ωB97M-V//ωB97X-D3(BJ) predicts that the gas-phase ion-pair formation e⁻ + GeMe3(O2CH) → GeMe3⁺ + O2CH⁻ + e⁻ (remark: not checked against measurements) has a thermochemical threshold energy at 0 K of 7.35 eV.
B3LYP-D4/C-PCM predicts that the intermediate in the aqueous cleavage of the Ge-Si bond of Ge(SiH3)(OH)2-SiH3 (a cluster model of SiGe) by HF with acetic acid (3 further explicit waters, etchant at 1 mol/L, its parts already together, associative path; at this point: adduct) has a Ge-Si distance (bond to the leaving group) of 2.396 Å, a Ge-F distance (new bond) of 1.985 Å and an angle between the new bond and the bond to the leaving group of 89 degrees.
rev-vdW-DF2 with HSE06 band edges predicts that Co on C's site in 4H-SiC (space group P63mc) (on the 2a site with 4 Si neighbours at a mean 1.89 Å, with the pure elements as reservoirs) (remark: not checked against measurements) has a formation energy with Fermi level in mid gap of 4.19 eV and a most stable charge with Fermi level in mid gap of 1 e.
rev-vdW-DF2//r²SCAN+rVV10 predicts that SO₂ on Si(100)(2×1) with a single OH and a single H on each dimer, the OH groups aligned on one side of the row (adsorbed without dissociation, 0.85/nm²) (remark: not checked against measurements; at best metastable, as a reacted form is lower in r2SCAN+rVV10) has an adsorption energy (negative if bound) of -0.52 eV.